Simulation summary

## Mo<sub>2</sub>VN<sub>3</sub> (space group Amm2, #38)
SOGGA results
DOS within ~0.2 eV of E<sub>F</sub>: 0.484 states/eV per atom

## Zr<sub>2</sub>InN (space group P6<sub>3</sub>/mmc, #194), +1.5% (0001) biaxial strain, out-of-plane dimension fixed
WC results
DOS within ~0.2 eV of E<sub>F</sub>: 0.445 states/eV per atom

## ordered Ge<sub>0.5</sub>SiSn<sub>0.5</sub>C (space group P3m1, #156), shear strain of +1.8% between the [1-100] and [11-20] directions
LDA results
DOS within ~0.2 eV of E<sub>F</sub>: 0.144 states/eV per atom

## Hf2InN (space group P63/mmc), +2% biaxial strain in the (11-20) plane
MS-B86bl results
DOS within ~0.2 eV of E<sub>F</sub>: 0.358 states/eV per atom
strain energy per atom: 11.52 meV/atom
mean biaxial stress (tension positive): 5.773 GPa